SiH2I2/Si-terminated NbSi2(10-12) with an I precoverage of 5.2 nm⁻², surface cell area 1.53 nm²
functional: rev-vdW-DF2
remark: this method missed its lab check on clean surfaces; the surface itself rearranges
adsorption energy (negative if bound): -0.70 eV

reaction Mo((CH3)3CN)(N(CH3)2)* → Mo((CH3)3CN)* + N(CH3)2* on Mo/Si-terminated tetragonal MoSi2(110)
functional: RPBE//rev-vdW-DF2
remark: this method puts whole depositions too far uphill
reaction energy (each species adsorbed separately): 1.04 eV